1. H2 adsorbed on the Ru(0001) surface precovered with 9.8 × 10^14 NH/cm², A = 1.02 nm²: r²SCAN+rVV10//rev-vdW-DF2 (remark: the same calculation in rev-vdW-DF2 missed its lab check on clean surfaces; it may split as it lands; it binds differently on the clean surface) change in adsorbate binding energy from the clean surface (positive = weakened, negative = strengthened) 0.57 eV